Compound	Space group	Method	Mean bond length between the Lu site and its 6 nearest neighbours [angstrom]
β-lutetium disilicate	-	DFT (PBEsol)	2.216
LuAlO3	C2/m	DFT (PBE)	2.226
AuLuCl4	C2/m	PBE+D3(BJ)	2.611
CaLuScTe2Se2	P2/m	DFT (PBEsol)	2.871
YLuSi2O7	C2/m	DFT (PBE)	2.224
LuScN2	C2/m	DFT (PBE)	2.338
K2LaLuTe4	C2/m	DFT (PBEsol)	3.038